First-principles data

At the r²SCAN level, the (11-20) surface of InSbSe2 [R-3m] (18.7 Å film) shows a computed electronic band gap of 0.0 eV.

According to BEEF-vdW, the (11-20) surface of Ta2RuCoSi2 [R-3m] (7.8 Å film) has a computed electronic band gap of 0.0 eV.

According to HSE06, the (10-10) surface of Mg2LaAu4Zn [R-3m] (6.5 Å film) has a computed electronic band gap of 0.0 eV.

At the HSE12s level, the (010) surface of Sr3In2As4 [C2/m] (8.7 Å film) shows a computed electronic band gap of 1.0 eV.

According to PBEsol, the (0001) surface of Pt3Cu2 [R-3m] (10.8 Å film) has a computed electronic band gap of 0.0 eV.

At the r²SCAN level, the (010) surface of LaY2ScO6 [Cm] (3.7 Å film) shows a computed electronic band gap of 3.5 eV.

At the HSEsol level, VNi2Ga [I4/mmm] shows a computed electronic band gap of 0.0 eV.

At the HISS level, Hf4GaGeC2 [P-6m2] shows a computed electronic band gap of 0.0 eV.

At the LDA level, ordered CdSe0.75S0.25 [P-43m] shows a computed electronic band gap of 0.5 eV.

At the MS-PBEl level, the (11-20) surface of Au2Sb [P6_3/mmc] (6.2 Å film) shows a computed electronic band gap of 0.0 eV.

At the LDA level, Sr2MgZn [R3m] shows a computed electronic band gap of 0.0 eV.

According to PBEsol, the (010) surface of Ag2HgSiSe3Te [Cm] (8.3 Å film) has a computed electronic band gap of 1.3 eV.

At the PBEsol level, Ba2CuO2IBr [I4mm] (remark: doubtful: it relaxed to a cell whose proportions differ from the given one's by over 8%) shows a computed electronic band gap of 0.0 eV.

At the r²SCAN level, the (100) surface of ScPt2Zn [I-4m2] (3.8 Å film) shows a computed electronic band gap of 0.0 eV.

According to HSE06, the (100) surface of Rb2RuCl5Br [I4mm] (3.5 Å film) has a computed electronic band gap of 1.9 eV.

At the sX-LDA level, the (010) surface of IrSbP [P2_1/c] (9.3 Å film) shows a computed electronic band gap of 0.0 eV.

Measurements on Cr2GaC (Cr2AlC type, P63/mmc) find a band gap of 0 eV (a metal, no gap). According to BEEF-vdW, chromium gallium carbide [R3m] has a computed electronic band gap of 0.0 eV.

According to HSE06, the (010) surface of Hf4Zr2CN5 [C2/m] (4.8 Å film) has a computed electronic band gap of 0.0 eV.

According to HISS, the (001) surface of ordered Ga0.2Al0.8N [Immm] (14.4 Å film) has a computed electronic band gap of 2.9 eV.

According to PBEsol+DMFT, LaRh2Pt3 [Cmmm] has a computed electronic band gap of 0.0 eV.

At the HISS level, U2Ir2In [P4/mbm] shows a computed electronic band gap of 0.0 eV.

At the HSE12 level, the (100) surface of AgHg2BSe4 [I-4] (14.4 Å film) shows a computed electronic band gap of 1.1 eV.

According to HSE06, a film, in (001) orientation, of silver ferrite (about 10 Å thick (on the ordered crystal's own axes), with Na for the outermost Ag) (remark: doubtful: the run may have ended in a false, metastable or unconverged electronic or spin state) has a computed electronic band gap of 2.2 eV.

At the r2SCAN+D3(BJ)-ATM level, the (010) surface of Ca2VO4 [Pbam] (9.2 Å film) shows a computed electronic band gap of 1.2 eV.